Compound; System; Functional; Remark; Result
isolated S⁰–Lu⁰ atom pair; lowest-lying state found, measured from the free-atom dissociation limit; scalar-relativistic CCSD(T); not checked against measurements; interaction energy (2 Å apart) -4.141 eV
gas-phase abstraction Ir(EtCp)(chd) + CH3 → Ir(cyclo[CH2CHCHCHCHCH])(EtCp) + CH4; chd: 1,3-cyclohexadiene; transition-state theory with Eckart tunneling on ωB97M-V//ωB97X-D3(BJ); not checked against measurements; "log10 of the rate constant in cm³ molecule⁻¹ s⁻¹ (100 °C, high-pressure limit) -17.9; log10 of the rate constant in cm³ molecule⁻¹ s⁻¹ (200 °C, high-pressure limit) -17.1; log10 of the rate constant in cm³ molecule⁻¹ s⁻¹ (300 °C, high-pressure limit) -16.4; log10 of the rate constant in cm³ molecule⁻¹ s⁻¹ (400 °C, high-pressure limit) -16.0"
reaction Al(C2H5)2(EtCp)* → Al(C2H5)(EtCp)* + C2H5* on Al-terminated RuAl(100); -; harmonic transition-state theory on r2SCAN+rVV10//rev-vdW-DF2; the same calculation in rev-vdW-DF2 missed its lab check on barriers; "log10 of the forward rate constant in s⁻¹ (200 °C) 4.1; log10 of the forward rate constant in s⁻¹ (300 °C) 5.8; log10 of the forward rate constant in s⁻¹ (400 °C) 7.0; log10 of the backward rate constant in s⁻¹ (300 °C, per site at unit coverages) 5.8; log10 of the reaction probability per collision from the gas (300 °C) -0.1"
SiF2CH3 adsorbed on Si-terminated Mo5Si3(110); -; rev-vdW-DF2; this method missed its lab check; formation energy (against CH4(g), SiH4(g), HF(g) and H2(g)) -3.18 eV